Simulation summary

compound; space group; system; method; shortest Ni–Te bond length, q = 0 [Å]; off-center displacement of Ni (charge state 0) [Å]; shortest Ni–Ge bond length, q = -2 [Å]; off-center displacement of Ni (charge state -2) [Å]
α-GeTe; R3m; Ni on Ge's site; r2SCAN+rVV10; 2.66; 0.04; 2.40; 2.75